Simulation summary

A surface Ti atom (bonded to H and 5 N; 0.1 Å below the adsorbate-free surface's top heavy atom; one of 2 alike) beside intact adsorbed trisilylamine on bare TiN(100) (coverage 0.86 per nm²) was studied in PBEsol ΔSCF on r2SCAN+rVV10 geometries (remark: its lab check passed, but had no case like this; at best metastable, as a reacted form is lower), where its Ti 2p3/2 binding energy shift relative to the substrate peak equals 0.04 eV.